Computed values

According to DFT (r2SCAN), Cs3CuTi2O6 (P1) has a volumetric mass density of 3.87 g/cm³, a ΔE vs. competing phases of 57 meV/atom and an E<sub>coh</sub> per atom of 5.10 eV/atom.
According to DFT (r2SCAN), Sc5Ir3 (P63/mcm) has a volumetric mass density of 8.72 g/cm³, a ΔE vs. competing phases of 42 meV/atom, an E<sub>coh</sub> per atom of 6.07 eV/atom and a DOS at E<sub>F</sub> of 0.66 per eV per atom.
When SrBi2O4 (C2/m) is measured, the density is 7.392 g/cm³ (from XRD lattice parameters). At the r2SCAN+rVV10 level, SrBi<sub>2</sub>O<sub>4</sub> (I4/mmm) shows a volumetric mass density of 7.76 g/cm³, a ΔE vs. competing phases of 73 meV/atom and an E<sub>coh</sub> per atom of 4.46 eV/atom.
According to DFT (r2SCAN), Na<sub>2</sub>AlO<sub>2</sub> (R-3m) has a volumetric mass density of 2.79 g/cm³, a ΔE vs. competing phases of 150 meV/atom, an E<sub>coh</sub> per atom of 4.39 eV/atom and a DOS at E<sub>F</sub> of 0.07 per eV per atom.
According to r2SCAN+rVV10, Al<sub>6</sub>AsP<sub>5</sub> (P31m) has a volumetric mass density of 2.60 g/cm³, a ΔE vs. competing phases of 7 meV/atom and an E<sub>coh</sub> per atom of 4.31 eV/atom.
According to r2SCAN+rVV10, Y<sub>7</sub>ScO<sub>12</sub> (C2/c) has a volumetric mass density of 4.95 g/cm³, a ΔE vs. competing phases of 14 meV/atom and an E<sub>coh</sub> per atom of 7.35 eV/atom.
At the hybrid DFT (HSE06) level, Ra<sub>3</sub>SnO (Imma) shows a volumetric mass density of 7.52 g/cm³ and a ΔE vs. competing phases of -34 meV/atom.
According to DFT (r2SCAN), ThPt3 (Cmcm) has a volumetric mass density of 17.16 g/cm³, a ΔE vs. competing phases of 150 meV/atom, an E<sub>coh</sub> per atom of 6.75 eV/atom and a DOS at E<sub>F</sub> of 0.52 per eV per atom.